First-principles data

rhombohedral Ca4Te3S (R3m) / r2SCAN meta-GGA / modulus of rigidity (G): 4 GPa / elastic modulus (E): 12 GPa
trigonal Hg4Se3S (P3221) / r2SCAN meta-GGA / modulus of rigidity (G): 10 GPa / elastic modulus (E): 26 GPa
hexagonal MnCo6As4 (P-6m2) / r2SCAN meta-GGA / modulus of rigidity (G): 66 GPa / elastic modulus (E): 175 GPa
SmNi4As2 (P42/mnm) / r2SCAN meta-GGA / modulus of rigidity (G): 69 GPa / elastic modulus (E): 180 GPa
olivine Mg2GeO4 / r2SCAN+rVV10 / modulus of rigidity (G): 76 GPa / elastic modulus (E): 190 GPa; vs observed: shear modulus = 72 GPa (olivine, single crystal, 298 K, isotropic average)
tetragonal Y4Al2O (I4/mmm) / r2SCAN meta-GGA / modulus of rigidity (G): 41 GPa / elastic modulus (E): 104 GPa
orthorhombic NbW2B4 (Immm) / r2SCAN meta-GGA / modulus of rigidity (G): 220 GPa / elastic modulus (E): 542 GPa
rhombohedral V5Al2C3 (R-3m) / r2SCAN meta-GGA / modulus of rigidity (G): 152 GPa / elastic modulus (E): 364 GPa
tetragonal ScFeC2 (P4/nmm) / r2SCAN meta-GGA / modulus of rigidity (G): 98 GPa / elastic modulus (E): 249 GPa
monoclinic MgIrO4 (P21/c) / r2SCAN meta-GGA / modulus of rigidity (G): 78 GPa / elastic modulus (E): 204 GPa
cubic Au3Tl2Te2 (I213) / r2SCAN+rVV10 / modulus of rigidity (G): 9 GPa / elastic modulus (E): 25 GPa
triclinic Te2Se3Br (P-1) / r2SCAN+rVV10 / modulus of rigidity (G): 10 GPa / elastic modulus (E): 25 GPa
monoclinic SnSbTe3 (P21/m) / r2SCAN+rVV10 / modulus of rigidity (G): 11 GPa / elastic modulus (E): 29 GPa
orthorhombic Hf2ZrN4 (Pnma) / r2SCAN+rVV10 / modulus of rigidity (G): 129 GPa / elastic modulus (E): 323 GPa
chalcopyrite InGaP2 / r2SCAN+rVV10 / modulus of rigidity (G): 44 GPa / elastic modulus (E): 112 GPa
orthorhombic Ca5PN5 (Pbcm) / r2SCAN meta-GGA / modulus of rigidity (G): 61 GPa / elastic modulus (E): 153 GPa
brownmillerite Sr2In2O5 / r2SCAN meta-GGA / modulus of rigidity (G): 46 GPa / elastic modulus (E): 121 GPa
orthorhombic Sc2OSe2 (Pnma) / r2SCAN meta-GGA / modulus of rigidity (G): 35 GPa / elastic modulus (E): 93 GPa
cubic Mn6Ni16As7 (Fm-3m) / r2SCAN meta-GGA / modulus of rigidity (G): 75 GPa / elastic modulus (E): 196 GPa
orthorhombic Cd4Se3S (Pmn21) / r2SCAN meta-GGA / modulus of rigidity (G): 15 GPa / elastic modulus (E): 42 GPa
Hf6NiSb2 (P-62m) / r2SCAN meta-GGA / modulus of rigidity (G): 78 GPa / elastic modulus (E): 196 GPa
AgSn2Te3 (P-3m1) / r2SCAN meta-GGA / modulus of rigidity (G): 18 GPa / elastic modulus (E): 49 GPa
monoclinic Mn2FeAl4 (C2/m) / r2SCAN meta-GGA / modulus of rigidity (G): 68 GPa / elastic modulus (E): 170 GPa
MnCoGe (Pnma) / r2SCAN meta-GGA / modulus of rigidity (G): 65 GPa / elastic modulus (E): 170 GPa
monazite-type PbSeO4 / r2SCAN meta-GGA / modulus of rigidity (G): 24 GPa / elastic modulus (E): 62 GPa
stannite Cu2HgSnTe4 / DFT (PBEsol) / modulus of rigidity (G): 20 GPa / elastic modulus (E): 52 GPa
Fe14CoSi (Cmmm) / r2SCAN meta-GGA / modulus of rigidity (G): 76 GPa / elastic modulus (E): 199 GPa
Ca7Sn3N2 (Cmmm) / r2SCAN meta-GGA / modulus of rigidity (G): 42 GPa / elastic modulus (E): 98 GPa
Ca3Al (P63/m) / r2SCAN meta-GGA / modulus of rigidity (G): 10 GPa / elastic modulus (E): 27 GPa
hexagonal YAuIn (P-62m) / r2SCAN meta-GGA / modulus of rigidity (G): 41 GPa / elastic modulus (E): 108 GPa
orthorhombic Li3Ag (Pmmn) / r2SCAN meta-GGA / modulus of rigidity (G): 10 GPa / elastic modulus (E): 28 GPa
zinc-blende AlAs (F-43m) / r2SCAN meta-GGA / modulus of rigidity (G): 45 GPa / elastic modulus (E): 113 GPa; vs observed: shear modulus = 42.4 GPa, Young's modulus = 116 GPa